InGaZnO4 with an amorphous structure, Zn atom (neighbours O at 1.85, 1.90 and 2.00 Å; nearest metal Zn at 3.00 Å; 2.04 Å from the defect) at an O vacancy (charge +2; the missing O was bonded to 1 Ga and 2 Zn; nearest metals Zn at 2.0 Å, Zn at 2.0 Å, Ga at 2.6 Å, Ga at 2.9 Å and In at 3.7 Å) by LAK on r2SCAN geometries (remark: such values missed their lab check; a learned potential made the glass; includes a lasting rearrangement of the glass) → ⁶⁷Zn quadrupole coupling constant (C_Q) 49.0 MHz, quadrupole asymmetry parameter η 0.55